1. α-cristobalite SiO2(101) surface with 4.9 single silanols/nm², etch step (*O)2SiF2 + H2(g) → (*O)SiHF2 + *OH (H2 breaking the Si-O back bond; once the site has reacted with 1 HF), 1.63 nm² slab model: r2SCAN+rVV10 (remark: charges from the smooth valence density) Σq_Bader (gas-derived atoms, TS) -0.05 e, overall Bader (AIM) charge on the atoms of gas-phase origin with the products adsorbed on the surface 0.07 e